Simulation summary

| crystal | space group | case | functional | remark | surface energy [J/m2] |
|---|---|---|---|---|---|
| C5 Nb1 Ta4 | I4/m | (001) surface plane, 8.9 Å thick film | HSE12s | doubtful: it includes the strain energy of another functional's geometry | 1.71 |
| Cd1 Hg2 Te5 Zn2 | R3m | (010) surface plane, 4.5 Å thick film | mBEEF | doubtful: it includes the strain energy of another functional's geometry | 0.13 |
| VAlF5 | Immm | (001) surface, 7.6 Å film | HSEsol | doubtful: it includes the strain energy of another functional's geometry | 0.99 |
| Al1 In4 Ti5 | P4/mmm | (101) surface plane, 5.8 Å thick film | PBEsol | - | 1.83 |
| Al3 Ti2 | I4/mmm | (100) surface plane, 5.6 Å thick film | PET-OMAD-S (machine-learned potential) | - | 1.60 |
| C1 Mg2 Y6 | C2/m | (001) surface plane, 22.7 Å thick film | PBEsol | - | 1.01 |
| EuZn2Sn2 | P4/nmm | (100) surface, 4.5 Å film | r2SCAN | - | 0.67 |
| zirconium germanate (ZrGeO4) | P2_1/c | (010) surface plane, 9.3 Å thick film | LDA | doubtful: it includes the strain energy of another functional's geometry | 1.44 |
| Cd1 S2 Se1 Zn2 | P6_3mc | (10-10) surface plane, 10.3 Å thick film | vdW-DF3-opt2 | doubtful: it includes the strain energy of another functional's geometry | 0.45 |
| germania (GeO2) | Pna2_1 | (100) surface plane, 5.2 Å thick film | WC | doubtful: it includes the strain energy of another functional's geometry | 0.54 |
| Rb2PtH6 | Fm-3m | (110) surface, 8.9 Å film | sX-LDA | doubtful: it includes the strain energy of another functional's geometry | 0.24 |
| Mo3Ru5 | P-6m2 | (11-20) surface, 5.5 Å film | PBEsol | - | 3.20 |
| Ca5 Mg1 | P4/mmm | (110) surface plane, 8.4 Å thick film | r2SCAN | - | 0.53 |
| As1 Co1 Ni1 | Pnma | (010) surface plane, 7.0 Å thick film | PBEsol | - | 1.86 |
| Bi2 Ti1 | Fddd | (010) surface plane, 10.1 Å thick film | HISS | doubtful: it includes the strain energy of another functional's geometry | 0.79 |
| Au5 Cu1 | P-62m | (10-10) surface plane, 4.2 Å thick film | HSE06 | doubtful: it includes the strain energy of another functional's geometry | 1.08 |
| C1 N3 Ti2 V2 | R-3m | (11-20) surface plane, 5.9 Å thick film | MACE-MPA-0 (machine-learned potential) | - | 2.19 |
| Ca2 Ru1 Si2 | C2/m | (010) surface plane, 6.4 Å thick film | r2SCAN+rVV10 | doubtful: it includes the strain energy of another functional's geometry | 1.47 |
| Ba1 Br1 P1 Sr1 | R3m | (11-20) surface plane, 6.8 Å thick film | r2SCAN | - | 0.70 |
| C54 titanium digermanide | Fddd | (110) surface plane, 8.6 Å thick film | HSE12 | doubtful: it includes the strain energy of another functional's geometry | 1.77 |
| Au1 La1 S2 | C2/m | (010) surface plane, 4.6 Å thick film | HSE06 | doubtful: it includes the strain energy of another functional's geometry | 0.39 |
| Cu5 Sb1 | C2/m | (010) surface plane, 5.6 Å thick film | HSE06 | doubtful: it includes the strain energy of another functional's geometry | 1.00 |
| Ge1 Ir1 | Pnma | (110) surface plane, 7.5 Å thick film | HSE03 | doubtful: it includes the strain energy of another functional's geometry | 1.94 |
| Hf3 In1 Zn2 | P4/mmm | (101) surface plane, 11.7 Å thick film | HSEsol | doubtful: it includes the strain energy of another functional's geometry | 1.97 |